Computed values

[HISS] oxygen vacancy near the SiO2/Si(001) interface, 0.0 Å into the Si from interface 1, total charge 0, reaction: Si-Si + H2 → Si-H + H-Si (remark: one path at one site in one model; the reactants have a lower arrangement; not checked against measurements): activation barrier in the forward direction = 1.64 eV
[DFT (r2SCAN)] near-interface C dangling bond with three Si neighbours in SiO2 on the polar 4H-SiC surfaces, 0.8 Å into the 4H-SiC from interface 2, the C face, (000-1), of 4H-SiC against SiO2, total charge 0, reaction: C-H + HF → C-F + H2 (remark: one path at one site in one model; not checked against measurements): activation barrier in the forward direction = 5.24 eV, reverse reaction barrier = 3.02 eV, energy of reaction (final minus initial state) = 2.21 eV
[hybrid DFT (HSE06)] near-interfacial V_O in an amorphous SiO2/InGaZnO4 bilayer, both layers amorphous, 3.3 Å into the amorphous InGaZnO4 from interface 1, total charge +1, reaction: H in the O vacancy → the vacancy + H on a nearby anion (remark: one path at one site in one model; the reactants have a lower arrangement; not checked against measurements): activation barrier in the forward direction = 1.25 eV, energy of reaction (final minus initial state) = -0.25 eV
[DFT (r2SCAN)] N dangling bond (backed by three Ga) near the interface of Si3N4 on the polar faces of GaN, 1.0 Å into the GaN from interface 2, the N face, (000-1), of GaN against Si3N4, total charge +1, reaction: N-H + H on an anion → bare N + H2 (remark: one path at one site in one model; the bonds that change differ from those named; a doubtful saddle; no saddle lies above both ends; more than one step, with one saddle converged; the path dips below its start; a lower spin state wasn't relaxed; not checked against measurements): activation barrier in the forward direction = 4.08 eV
[r2SCAN+rVV10] a Si dangling bond (backed by two O and one Si) near the interface of SiO2 on Si0.75Ge0.25(110) strained to Si, 1.4 Å into the amorphous SiO2 from interface 1, total charge 0, reaction: Si• + HCl → Si-Cl + H (remark: one path at one site in one model; not checked against measurements): activation barrier in the forward direction = 0.58 eV, reverse reaction barrier = 0.62 eV, energy of reaction (final minus initial state) = -0.05 eV
[r2SCAN+rVV10] oxygen vacancy near the Si4O5N2/Si(001) interface, 4.7 Å into the amorphous Si4O5N2 from interface 1, total charge 0, reaction: among the atoms of Si-Si + a free H atom, a step that forms Si-H (remark: one path at one site in one model; a more direct path may be much lower; the start was held apart, and is no minimum; a doubtful saddle; no saddle lies above both ends; more than one step, with one saddle converged; not checked against measurements): activation barrier in the forward direction = 0.00 eV
[RPBE] N dangling bond (backed by three Ga) near the interface of Si3N4 on the polar faces of Al0.25Ga0.75N, 0.9 Å into the Al0.25Ga0.75N from interface 2, the N face, (000-1), of Al0.25Ga0.75N against Si3N4, total charge 0, reaction: N-H + H′2 → N-H′ + HH′ (remark: one path at one site in one model; an end point may not be fully relaxed; more than one step, with one saddle converged; not checked against measurements): activation barrier in the forward direction = 0.82 eV